DFT results

1. PH3 adsorbed on hydroxylated m-ZrO2(001), 7.5 bridging OH nm⁻², coverage 0.93 per nm², intact: RPBE-D3//r²SCAN+rVV10 (remark: not checked against measurements) adsorption energy, defined as E(adsorbate/surface) − E(surface) − E(free adsorbate) -0.37 eV
2. dicobalt hexacarbonyl tert-butylacetylene adsorbed on bare GaAs(110), coverage 0.74 per nm², intact: HSE06-D3//r²SCAN+rVV10 (remark: the same calculation in r2SCAN+rVV10 missed its lab check) adsorption energy, defined as E(adsorbate/surface) − E(surface) − E(free adsorbate) -1.03 eV